First-principles data

CSi2N4 (P2_1/m) by PBE (remark: doubtful: it includes the strain energy of another functional's geometry) -> formation energy -0.4 eV per atom
BC8, sheet, far pair by HSE06 (remark: doubtful: the moment doesn't fit the electron count, so bands are partly filled on this k-mesh) -> net spin moment of the cell 1 μB, largest spin moment on one atom 0.036 μB
Pt2Ge (P31m), Sb_Ge (site 2 of 2), 1-in-9 replacement by PET-OMat-S (machine-learned potential) -> substitution energy 0.7 eV
AlFeLa2O6 (R-3) by MACE-MPA-0 (machine-learned potential) (remark: not the ground state) -> lowest optical phonon at the zone centre (negative if imaginary) 33.35 cm⁻¹
Pt2SSe2Te (Pm) by r2SCAN (remark: doubtful: it includes the strain energy of another functional's geometry) -> formation energy -0.4 eV per atom
InAlO3 (R3c), (11-20) surface, 10.3 Å film by PBEsol -> surface energy 1.4 J/m²
ordered Zr0.5Ti0.5Si (Pmc2_1) by PBE -> density of states within about 0.4 eV of the Fermi level 0.387 states/eV per atom
calcite-type aluminum orthoborate, Ge_B, 1-in-8 replacement by PBEsol -> net spin moment of the cell 1 μB, largest spin moment on one atom 0.140 μB
rock-salt TiN (Fm-3m), Hf substituting for Ti, 1 in 16 by LAK (remark: doubtful: it includes the strain energy of another functional's geometry) -> substitution energy 0.1 eV
ordered W0.125Mo0.875N (Cm), V_Mo^0 (site 5 of 5), 32 atoms per supercell, pure elements as reference by PBEsol -> formation energy 1.2 eV
PdCo3(100) slab (Imm2), t_film = 3.9 Å by PBEsol -> work function 4.7 eV
D03 NiFe3, Ag_Ni, 1-in-8 replacement by MACE-MPA-0 (machine-learned potential) -> substitution energy 1.6 eV